Mg5Pd (P4/mmm, tetragonal) by LDA => density of electronic states g(E) within roughly 0.2 eV on either side of the Fermi level 0.349 states/eV per atom